Simulation summary

With mBEEF, we obtain for Sb substituting for Se (next to 4 Ag and 2 Bi) in Ag3BiSe4 (space group C2/m) (1 in 16) (remark: doubtful: it includes the strain energy of another functional's geometry) a substitution energy of 0.37 eV.

With PET-OMat-S (machine-learned potential), we obtain for Pd2Ag5 (space group C2/c, no. 15) a formation energy of -0.06 eV/atom.

Calculations on Au6CuSn12 (space group R-3, no. 148) with HSE06 (remark: doubtful: it includes the strain energy of another functional's geometry) yield a formation energy of -0.04 eV/atom.

With r2SCAN, we obtain for ReCr2O6 (space group P4_2/mnm, no. 136) a net magnetic moment of 0.78 μB/atom.

With HSE06, we obtain for the (0001) facet of Ni3Fe (space group P6_3/mmc, no. 194) (8.0 Å film) (remark: doubtful: the run may have ended in a false, metastable or unconverged electronic or spin state) a net magnetic moment of 1.39 μB/atom.

With OFR2, we obtain for the (110) surface of Mg2Zn3Al2 (space group C2/m) (11.1 Å film) (remark: doubtful: it includes the strain energy of another functional's geometry) a surface energy of 0.92 J/m2.

With r2SCAN, we obtain for Sn2Mo2S7Te (space group Cm, no. 8) a density of states within about 0.4 eV of the Fermi level of 0.379 states/eV per atom.

With PBEsol, we obtain for FrLiAg2S2 (space group C2/m, no. 12) a volume of 31.1 Å³/atom.

With r2SCAN, we obtain for the neutral V_As defect in La4GeAsS2 (space group P2/m, no. 10) (32-atom cell, from the pure elements) a formation energy of 4.31 eV.

With HSEsol, we obtain for Pt3Au (space group Pmmm, no. 47) a density of states within about 0.4 eV of the Fermi level of 0.886 states/eV per atom.

With PBEsol, we obtain for TaNbO5 (space group Cm, no. 8) a volume of 17.7 Å³/atom.

Calculations on the Ni_Hf defect in cubic hafnium(IV) nitride (1 in 12) with LDA+U yield a net spin moment of the cell of 0.004 μB and a largest spin moment on one atom of 0.002 μB.

Calculations on the (100) facet of Ta2VRu5 (space group Pbam, no. 55) (13.3 Å film) with BEEF-vdW yield a theoretical band gap of 0.00 eV.

With r2SCAN+rVV10, we obtain for the (001) facet of thallium metaphosphate (space group P2_1/c, no. 14) (6.0 Å film) (remark: doubtful: it includes the strain energy of another functional's geometry) a surface energy of 0.28 J/m2.

With r2SCAN, we obtain for BaMgAu2Al2 (space group P-3m1, no. 164) a lattice constant a of 4.503 Å, a lattice constant c of 7.918 Å, a density of 7.279 g/cm³, a mean distance to the nearest neighbour of 2.831 Å and a shortest distance between two atoms of 2.600 Å.

Calculations on the (110) facet of CoNi5 (space group P4/mmm, no. 123) (5.2 Å film) with r2SCAN yield a largest spin moment on one atom of 2.105 μB.

With vdW-DF-cx, we obtain for the (101) facet of YGeS (space group P4/nmm, no. 129) (17.2 Å film) a work function of 4.42 eV.

With SOGGA, we obtain for a film, in (001) orientation, of ScZr2Fe (about 8 Å thick (on the ordered crystal's own axes), with Ru for the outermost Fe) a density of states within about 0.2 eV of the Fermi level of 1.341 states/eV per atom.

With HSE06, we obtain for a neutral Al-on-Pd antisite in Sr2PdAl (space group R3m) (28-atom cell, from the pure elements) (remark: doubtful: it includes the strain energy of another functional's geometry) a formation energy of 1.41 eV.

Calculations on Hf2TiPt2Ni2As4 (space group Pm, no. 6) with N12 yield a density of states within about 0.4 eV of the Fermi level of 0.378 states/eV per atom.

With LDA, we obtain for a neutral H interstitial in Ge2OF4 (space group Cc) (28-atom cell, from the pure elements) (remark: doubtful: it includes the strain energy of another functional's geometry) a formation energy of 0.34 eV.

With LDA, we obtain for the (11-20) surface of PtNi2Si4 (space group R-3m) (7.3 Å film) (remark: doubtful) a density of states within about 0.2 eV of the Fermi level of 0.422 states/eV per atom.

Calculations on the (001) facet of Ta2W (space group Cmcm, no. 63) (9.2 Å film) with HSE06 yield a theoretical band gap of 0.00 eV.

With LDA, we obtain for the (010) facet of Ga3NAsSb (space group Imm2, no. 44) (5.9 Å film) a work function of 4.59 eV.

With PBEsol, we obtain for the neutral As_i defect in InAl7P4As4 (space group Pm, no. 6) (32-atom cell, from the pure elements) a formation energy of 2.83 eV.

With mBEEF, we obtain for the (100) facet of SrRuAgP (space group P4/nmm, no. 129) (4.0 Å film) (remark: doubtful: it includes the strain energy of another functional's geometry) a surface energy of 1.07 J/m2.

Calculations on CrMn2Si (space group P4/mmm, no. 123) with PBEsol+DMFT yield a largest lasting moment of a d shell in the paramagnet of 0.227 μB and a largest instantaneous moment of a d shell of 1.905 μB.

Calculations on Sc4Mn4PbSi3 (space group I4mm, no. 107) with MACE-MPA-0 (machine-learned potential) yield a shear modulus (Hill average) of 46.88 GPa, a Young's modulus (Hill average) of 118.8 GPa, a highest zone-centre vibration of the computed cell of 316.7 cm⁻¹, an energy of mixing from ScMnPb and ScMnSi in the P4/nmm structure of 77.67 meV/atom, a Poisson's ratio (Hill average) of 0.267 and a longitudinal speed of sound in a polycrystal of 5.191 km/s.

With r2SCAN, we obtain for the Pd_In defect in roquesite (copper indium sulfide) (1 in 8) (remark: doubtful) a substitution energy of 1.81 eV.

With r2SCAN+rVV10+SOC, we obtain for the neutral Ta_Nb defect (site 2 of 2) in Ta4Nb2TiC7 (space group Cm, no. 8) (42-atom cell) (remark: doubtful) a density of states within about 0.4 eV of the Fermi level of 0.327 states/eV per atom.

Calculations on the (10-10) facet of V2WB6 (space group P6/mmm, no. 191) (9.0 Å film) with TM (remark: doubtful) yield a density of states within about 0.2 eV of the Fermi level of 0.563 states/eV per atom.

Calculations on the (11-20) surface of ScBN2 (space group P3m1) (9.1 Å film) with PBEsol yield a surface energy of -1.61 J/m2.